When B on Si's site near the interface of nitrided SiO2 on the polar faces of 4H-SiC (3.7 Å from interface 1 into the 4H-SiC, Si-face (0001) 4H-SiC in contact with nitrided SiO2) is calculated with HISS (remark: one site in one model; the same calculation in HSE06 missed its lab check), the transition level above valence band of 4H-SiC (0/-1) is 1.45 eV.
When CdS (space group P6_3mc) (wurtzite, (0001)[1-100] shear, all other stress components relaxed) is calculated with r²SCAN, the shear modulus (at small strain) is 14.9 GPa.
We ran GGA-PBEsol on Sn hopping along the Rh/TiN coincidence interface (Rh(111) ∥ TiN(111), Ti-terminated) (surface cell ratio 16:13, misorientation 13.9°, ε1 = -0.4% and ε2 = -0.4% in TiN) (remark: the same calculation in r2SCAN missed its lab check; an idealized interface; metastable, as the host can rebuild around the defect) and found that its energy of the pair of substitutional Sn and a vacancy on Rh sites above the most stable state of Sn there is 1.25 eV.
When the reaction SiHCl3(g) → SiHCl2* + Cl* (dissociative adsorption; SiHCl2 goes to the Ge atom and Cl to the B atom) at the two atoms of one dimer (bare Ge and bare B) on hydrogen-passivated (2×1) reconstruction of the germanium (001) surface, outside the reaction site (A = 2.56 nm² per surface cell) is calculated with RPBE//r2SCAN+rVV10 (remark: not checked against measurements), the adsorption energy before reaction (negative if bound) is 0.34 eV and the reaction energy (from the separated reactants to the product, at the best site found) is -0.69 eV.
When an O atom (bonded to 1 In, 1 Ga and 1 Zn; 3.14 Å from the defect) at an O vacancy (charge 0; the missing O was bonded to 2 In and 1 Ga; nearest metals In at 1.3 Å, In at 1.8 Å, Ga at 2.9 Å, Zn at 3.3 Å and Zn at 3.5 Å) in In-Ga-Zn oxide (amorphous, 1:3:2 metal atomic ratio) is calculated with LAK on r2SCAN geometries (remark: such values missed their lab check; a learned potential made the glass), the quadrupole coupling C_Q of ¹⁷O is -4.23 MHz.
We ran PBEsol on r2SCAN geometries on an P atom inserted into amorphous Ti35Al15N50 (seeded in the largest open-volume sites and relaxed, site-averaged) (remark: not checked against measurements; a learned potential made the glass) and found that its solution energy (against bulk P) is -0.06 eV.
When Al replacing Ge next to Ga replacing Ge (Al(Ge)–Ga(Ge)) in rutile GeO2 (charge -1, spin 1/2, about Cs symmetry, nucleus: Ge with 6 O at 1.83 to 1.95 Å, 1.95 Å from the atom with the most spin) is calculated with PBEsol on HSE06 geometries, the quadrupole coupling eQVzz/h of ⁷³Ge is 17.5 MHz and the net spin on the atom (in its Voronoi cell) is -0.005 electrons.
When the band of the rock of CH2 bonded to C and N (mixed with the rock of CH3 bonded to C; 2 modes per cell) at the reacting site after the step O-H* + SiMe3(NEt2) → O-SiMe2(NEt2)* + CH4 on α-cristobalite SiO2(101) with 4.9 single silanols per nm² (1.6 nm² cell) is calculated with GGA-PBEsol (remark: such values missed their lab check in r2SCAN+rVV10; the product may have lower forms), the harmonic wavenumber (intensity-weighted mean) is 768 cm-1.
When an In atom (neighbours O at 2.03, 2.19, 2.24, 2.31 and 2.39 Å; nearest metal Ga at 3.26 Å; 1.79 Å from the defect) at an O vacancy with one H 4.0 Å away (charge 0; as H on metal; the missing O was bonded to 3 In and 1 Ga; the metals nearest to the vacant site are In at 1.8 Å, In at 1.9 Å, In at 2.5 Å, In at 3.3 Å and In at 3.4 Å) in In-Ga-Zn oxide (amorphous, 4:1:1 metal atomic ratio) is calculated with HSE06 on r2SCAN geometries (remark: not checked against measurements; a learned potential made the glass; it may ionize in a larger cell; this method's Ga and In couplings were 30 to 70% too small in two measured radicals; the isotropic part lacks core polarization; this form is never the stable one in HSE06), the isotropic ¹¹⁵In hyperfine coupling is 1711 MHz, the principal ¹¹⁵In hyperfine value (smallest in size) is 1660 MHz, the principal ¹¹⁵In hyperfine value (middle in size) is 1665 MHz and the principal ¹¹⁵In hyperfine value (largest in size) is 1809 MHz.
When a C atom (in CH3; bonded to 3 H, and to Si of the surface) of reacted AlMe2Cl (split into CH3AlCl (on Ge and Si) and CH3 (on Si)) on bare Si0.5Ge0.5(100), with buckled dimers (p(2×2)) (coverage 0.82 per nm²) is calculated with r2SCAN ΔSCF on r2SCAN+rVV10 geometries (remark: not checked against measurements; one random arrangement of the alloy; other products may be lower), the core-level C 1s binding-energy shift (relative to C bonded to 3 H and Al in gaseous AlMe2Cl) is -1.06 eV, the initial-state part of the C 1s shift (relative to C bonded to 3 H and Al in gaseous AlMe2Cl) is 0.95 eV and the final-state (screening) part of the C 1s shift (relative to C bonded to 3 H and Al in gaseous AlMe2Cl) is -2.01 eV.
We ran HSE06 on N_O near the a-SiO2/a-InGaZnO4 interface (distance to interface 1 = 1.3 Å, in a-InGaZnO4, nearest neighbors 1 × Ga, 2 × In) (remark: one site in one model) and found that its net spin moment (charge state +2) is 1 μB, its length of the N atom's shortest bond, to O (charge state +2) is 1.344 Å, its intrinsic atomic orbital (IAO) charge of the N atom (charge state +2) is -0.29 e and its largest Hirshfeld spin of one atom, on N (charge state +2) is 0.67 μB.
We ran RPBE//rev-vdW-DF2 on the reaction Rh(C2H4)2(acac)* + O* → Rh(C2H4)2* + CH3C(O)2CHC(CH3)O* on Rh(100) (acac: acetylacetonate) (remark: only an estimate, as no saddle converged) and found that its activation barrier from the separately adsorbed reactants is 1.48 eV.
When Pt(MeCp)Me3 adsorbed on Ru(0001), with a quarter layer of O in hcp hollows (2×2) (molecularly adsorbed at 0.99 per nm²) is calculated with rev-vdW-DF2 (remark: partly dissociated, with a bond stretched by over 18%), the shortest bond from adsorbate Pt to surface Ru is 2.59 Å.
When the reaction Ti(NMe2)4 → Ti(NMe2)3* + NMe2* (dissociative adsorption) on uncovered Pt(111) surface (A = 1.07 nm² per surface cell) is calculated with r2SCAN+rVV10 (remark: its electronic state is in doubt; other bonds change too; the saddle covers only a later part of the step), the zero-point correction to the activation barrier (from the adsorbed state) is -0.02 eV and the zero-point correction to the transition-state energy (relative to the separated reactants) is 0.00 eV.
When Rh replacing Al (Rh(Al)) in AlTa2C (space group P6_3/mmc) is calculated with r²SCAN, the magnetic moment of Rh is 0 μB, the relaxation volume is 1.5 Å³, the shortest Rh-Al distance is 2.70 Å and the shortest Rh-Ta distance is 2.80 Å.
We ran HSE06 on r2SCAN geometries on a Ga atom (bonded to 4 O at 1.83 to 1.92 Å) in amorphous In-Ga-Zn oxide (In:Ga:Zn = 1:3:6) (defect-free, quenched sample 8) (remark: such values missed their lab check; a learned potential made the glass) and found that its quadrupole coupling C_Q of ⁷¹Ga is 16.2 MHz.
We ran LAK with a full core hole on r2SCAN geometries on an O atom (neighbours Ga at 1.82 Å (which has 4 O), Ga at 1.97 Å (5 O), In at 2.19 Å (5 O)) in amorphous In-Ga-O with In:Ga = 1:5 (quenched sample no. 4, free of defects, convolved with a 1 eV broadening function, energies calibrated on the observed peak of ZnO) (remark: such values missed their lab check; a learned potential made the glass) and found that its onset of the O K-edge absorption (where the cross-section reaches 0.25 Mb) is 531.94 eV, its centroid of the O K-edge absorption (over 528 to 548 eV) is 538.32 eV, its peak energy of the O K-edge absorption (1st of 4 peaks) is 533.1 eV, its peak energy of the O K-edge absorption (2nd of 4 peaks) is 535.3 eV, its peak energy of the O K-edge absorption (3rd of 4 peaks) is 539.7 eV and its peak energy of the O K-edge absorption (4th of 4 peaks) is 544.0 eV.
We ran r2SCAN with a full core hole on an O atom (neighbours In at 2.10 Å (which has 6 O), In at 2.15 Å (5 O), In at 2.29 Å (5 O), In at 2.42 Å (6 O)) in amorphous In-Zn oxide (In:Zn = 5:1) (defect-free, quenched sample 5, 1 eV broadening, energy scale calibrated to ZnO's measured peak) (remark: not checked against measurements; a learned potential made the glass) and found that its peak cross-section of the O K-edge absorption (1st of 3 peaks) is 1.15 Mb, its peak cross-section of the O K-edge absorption (2nd of 3 peaks) is 0.63 Mb and its peak cross-section of the O K-edge absorption (3rd of 3 peaks) is 0.44 Mb.
We ran r²SCAN on an O atom (bonded to 3 Ga at 1.81 to 1.99 Å) in amorphous Ga-Zn-O with Ga:Zn = 5:1 (defect-free, melt-quenched sample 8) (remark: such values missed their lab check; a learned potential made the glass) and found that its quadrupole coupling C_Q of ¹⁷O is 4.41 MHz and its field-gradient asymmetry η is 0.77.
When the Pt(111)/wz-Al0.67Sc0.33N(0001)/Pt(111) heterostructure under short-circuit conditions (8 cation planes thick, ordered alloy (minority cations in zigzag chains), epitaxially strained fcc Pt, ideally abrupt interfaces, single polar domain, Al as the top electrode's first atomic plane, P up, toward the top interface) is calculated with r2SCAN+rVV10 (remark: not checked against measurements), the mean out-of-plane polar cation-anion offset in the bulk is 0.50 Å.
When a Zn atom (bonded to 4 O; 3.86 Å from the defect) at interstitial H (charge +1; as a hydroxyl; nearest metals Zn at 2.4 Å, Ga at 2.4 Å, In at 2.4 Å, In at 2.5 Å and Zn at 2.6 Å) in In-Ga-Zn oxide (amorphous, 5:1:3 metal atomic ratio) is calculated with LAK on r2SCAN geometries (remark: such values missed their lab check; a learned potential made the glass; the sign means little, as η is near 1), the quadrupole coupling C_Q of ⁶⁷Zn is -21.5 MHz.
We ran ωB97X-D3(BJ) on the product complex of the gas-phase reaction Si(CH3)3(NHSi(CH3)3) + Si(NH2)(OSiH3)3 → Si(CH3)3(NH2) + Si(CH3)3(NHSi(OSiH3)3) (singlet; second reactant: a molecular model of an amino group on oxide; surface modeled: silicon oxynitride) and found that its Si-N distance (shorter bond that the reaction breaks) is 3.80 Å, its Si-N Mayer bond order (shorter bond that the reaction breaks) is 0.00, its Si-N distance (longer bond that the reaction breaks) is 3.95 Å, its Si-N Mayer bond order (longer bond that the reaction breaks) is 0.00, its Si-N distance (shorter bond that the reaction forms) is 1.68 Å and its Si-N Mayer bond order (shorter bond that the reaction forms) is 1.28.
When V on Rh's site in RhAl (space group Pm-3m) is calculated with r²SCAN (remark: not checked against measurements), the solution energy (against bulk V and bulk Rh) is 1.83 eV.
We ran RPBE//r2SCAN+rVV10 on the reaction SiH3CH3(g) → SiH3* + CH3* (dissociative adsorption) at the two atoms of the upper terrace's last dimer (bare Si and bare Si) on otherwise H-passivated Si(001)-2×1 surface with rebonded SB steps (A = 4.73 nm² per surface cell) (remark: r2SCAN+rVV10 missed its lab check on barriers; a bare dimer is flat rather than buckled in some state) and found that its activation barrier (from the adsorbed state) is 1.23 eV, its transition-state energy (relative to the separated reactants) is 1.39 eV, its reverse barrier is 3.12 eV and its overall barrier (largest rise from any state to a later one) is 1.39 eV.